| Crystal | Space group | Theory | K<sub>0</sub> [GPa] |
|---|---|---|---|
| monoclinic Ga<sub>2</sub>In<sub>2</sub>As<sub>2</sub>SbP | Pm | PBEsol | 59 |
| monoclinic GaIn<sub>2</sub>As<sub>2</sub>Sb | Cm | PBEsol | 54 |
| triclinic KCsAs<sub>2</sub>F<sub>12</sub> | P-1 | SevenNet-l3i5 (machine-learned potential) | 14 |
| Ti2TaAl3 | Pmmm | MACE-MPA-0 (machine-learned potential) | 146 |
| monoclinic Sc<sub>4</sub>O<sub>3</sub>Se<sub>2</sub>S | C2 | SevenNet-l3i5 (machine-learned potential) | 97 |
| monoclinic Pt<sub>3</sub>Pd<sub>5</sub>Ge<sub>4</sub>Si<sub>4</sub> | Pm | PET-OMat-S (machine-learned potential) | 139 |
| tetragonal Au<sub>3</sub>Pd<sub>5</sub> | I4/mmm | SevenNet-l3i5 (machine-learned potential) | 157 |
| BaSrHf2O6 | Cmmm | SevenNet-l3i5 (machine-learned potential) | 153 |
| monoclinic Hg<sub>3</sub>Ag<sub>3</sub>ScZr | Pm | MACE-MPA-0 (machine-learned potential) | 69 |
| monoclinic PdPtTe<sub>4</sub> | C2/m | PET-MAD-S 1.6 (machine-learned potential) | 39 |
| monoclinic NbTa<sub>2</sub>TiC<sub>4</sub> | P2/m | PBE | 298 |
| cubic ordered Sc<sub>0.75</sub>In<sub>0.25</sub>N | Pm-3m | PET-OMAD-S (machine-learned potential) | 198 |
| Ni3Ir | Pm-3m | SevenNet-l3i5 (machine-learned potential) | 254 |
| trigonal TiTlKF<sub>6</sub> | P3m1 | PET-MAD-S 1.6 (machine-learned potential) | 35 |
| orthorhombic ordered Ta<sub>0.25</sub>Nb<sub>0.75</sub>O<sub>2</sub> | Cmmm | MACE-MPA-0 (machine-learned potential) | 239 |
| Al3FeCo2Ni2 | I4mm | EAM (force field) | 117 |